Calculated properties

Compound, Space group, Functional, F K-edge linear dichroism [Mb], Redshift of the first fluorine K-edge peak from the conduction band onset by the Bethe-Salpeter equation [eV]
cubic NF3 (nitrogen(III) fluoride), "I-43m, #217", BSE on r²SCAN, 0.00, 9.1